compound	symmetry	system	method	remark	result
Al4 In1 P1 Sb4	I-4	Bi_Sb defect, 1 in 12	PBEsol	-	computed largest energy gap near the Fermi level 1.117 eV; computed occupied-unoccupied gap 1.117 eV
ordered WSe1.5Te0.5	-	S_Se defect (site 1 of 3) in a sheet, 16.7% S	HSE06	doubtful	ionisation energy 5.53 eV
Nb1 O8 Ti2 W1	Cmm2	H_i (q = 0) defect, 24-atom cell	r²SCAN	-	density of electronic states g(E) within roughly 0.4 eV on either side of the Fermi level 0.449 states/eV per atom
Bi2 Cu1 In2	C2/c	Cd_In defect, 1 in 12	LDA	doubtful: it includes the strain energy of another functional's geometry	energy of substitution 0.14 eV
F1 Ni1 O2	C2221	(110) surface, 11.9 Å film	MS-PBEl	-	density of electronic states g(E) within roughly 0.2 eV on either side of the Fermi level 0.215 states/eV per atom; DOS spin polarization near EF 97.63 %; largest atomic spin magnetic moment 1.377 μB
In2 Li2 S1 Te3	C2	Bi_Te defect (site 1 of 2), 1 in 12	PBEsol	-	energy of substitution 1.59 eV
Mo4 Ti1	R-3m	-	PET-OMat-S (machine-learned potential)	-	volume per atom 15.7 Å^3/atom
face-centered cubic elemental rhodium	-	Ni_Rh defect, 1 in 27	r²SCAN	-	energy of substitution 0.36 eV
Hf3 Mn1 N1	Cmcm	(110) surface, 12.4 Å film	PBEsol	-	surface energy 2.26 J m-2
Ga6 In1 Sb7	P1	In_Sb (q = 0) defect (site 7 of 7), 28-atom cell, from the pure elements	PET-OMat-S (machine-learned potential)	-	formation energy 1.13 eV
Ga1 Se1 Zr1	P4/nmm	(100) surface, 3.7 Å film	r²SCAN	-	computed bandgap energy 0.00 eV
MgLa2Zn4Si3	P-4m2	-	HSE06	-	incompressibility 78 GPa